Simulation summary

Calculations on Be-substituted rocksalt MgO (1 Be_Mg per 16-f.u. cell) (R3m phase, (111) film, biaxial strain of 0%, a ≤ b ≤ c in pseudocubic notation) with LDA (remark: the same calculation in PBEsol on the r2SCAN+rVV10 structure missed its lab check) yield an electronic contribution to the permittivity along a of 3.13, an ion-clamped dielectric constant along b of 3.13 and an ε^∞_cc of 3.13.

With LDA, we obtain for a rutile (101) TiO$_{2}$/HfO$_{2}$ SL (layer thicknesses of 2 and 1 cation planes, stress-free P21/c structure, axes labeled as in ideal rutile) (remark: the same calculation in PBEsol on the r2SCAN+rVV10 structure missed its lab check; the rutile cell can't hold a distortion that may lower it) an electronic contribution to the permittivity along a of 6.30, an ion-clamped dielectric constant along b of 6.39 and an ε^∞_cc of 7.27.

With PBEsol on r2SCAN+rVV10 geometries, we obtain for anatase TiO2 with 1 N for O and 1 interstitial H in 16 formula units (lowest arrangement found, stress-free, space group Pm, the ideal anatase cell's axes a ≤ b) (remark: this method missed its lab check) an electronic contribution to the permittivity along a of 6.91, an ion-clamped dielectric constant along b of 7.00 and an ε^∞_cc of 6.31.

Calculations on a rutile (001) TiO$_{2}$/SnO$_{2}$ SL (period: 2 + 2 cation planes, stress: 0, space group: P$\bar{4}$21m, axes: ideal rutile, a ≤ b) with PBEsol on r2SCAN+rVV10 geometries (remark: this method missed its lab check) yield an electronic contribution to the permittivity along a of 5.80, an ion-clamped dielectric constant along b of 5.80 and an ε^∞_cc of 6.37.

Calculations on a periodic (110) heterostructure of alternating B1-phase SrO and BaO layers (2 and 2 cation planes in turn, stress-free, space group Pmmn, pseudocubic axes a ≤ b) with LDA (remark: the same calculation in PBEsol on the r2SCAN+rVV10 structure missed its lab check) yield an electronic contribution to the permittivity along a of 4.11, an ion-clamped dielectric constant along b of 4.11 and an ε^∞_cc of 4.18.

Calculations on perovskite SrTiO3 with 1 Ta for Ti and 1 N for O in 8 formula units (lowest arrangement found, stress-free, space group P1, pseudocubic axes a ≤ b ≤ c) with PBEsol (remark: the same calculation in PBEsol on the r2SCAN+rVV10 structure missed its lab check) yield an electronic contribution to the permittivity along a of 6.15, an ion-clamped dielectric constant along b of 6.11 and an ε^∞_cc of 6.45.

Calculations on rock-salt MgO with 4 Be for Mg in 16 formula units (one quasi-random cell, (001) film clamped to the lattice of TiN, space group P1, pseudocubic axes a ≤ b) with PBEsol (remark: the same calculation in PBEsol on the r2SCAN+rVV10 structure missed its lab check) yield an electronic contribution to the permittivity along a of 3.20, an ion-clamped dielectric constant along b of 3.21 and an ε^∞_cc of 3.18.

With PBEsol on r2SCAN+rVV10 geometries, we obtain for perovskite SrTiO$_{3}$ with 4 Sr replaced by Ca in a supercell of 8 formula units (single SQS, (110) film under -2% biaxial strain, space group Pm, pseudocubic axes a ≤ b) (remark: this method missed its lab check; for one orientation of the dopants) an electronic contribution to the permittivity along a of 6.08, an ion-clamped dielectric constant along b of 5.68 and an ε^∞_cc of 6.13.